Computed values

We ran HSE06 hybrid DFT on Lu3Os [Pnma] (r2SCAN structure, axes c < a < b) and found that its mean Fermi velocity is 3.36 ×10⁵ m/s.